Computed values

C16H13BrN2O2 (P-1)
functional: r²SCAN+rVV10
average net Bader charge per C atom: 0.26 e
average net Bader charge per H atom: 0.07 e
average net Bader charge per O atom: -1.23 e
average net Bader charge per N atom: -1.30 e
average net Bader charge per Br atom: -0.06 e

SrCa₃Ge₂ (Pmc2₁)
functional: DFT (r2SCAN)
bulk modulus K: 37 GPa

Cs2NaIrF6 (R-3m)
functional: DFT (r2SCAN)
electron eff. mass (ab plane): 7.0 mₑ
effective mass of electrons along the crystallographic c axis: 46 mₑ

CuZn₂AlSe₄ (I-42m)
functional: DFT (r2SCAN)
Cu 3d electron count per atom (filled states): 9.8
centroid of the occupied Cu 3d PDOS (E_VBM = 0): -1.27 eV
Zn 3d electron count per atom (filled states): 10
centroid of the occupied Zn 3d PDOS (E_VBM = 0): -7.09 eV
Al 3p electron count per atom (filled states): 1.7
Se 4p electron count per atom (filled states): 5.0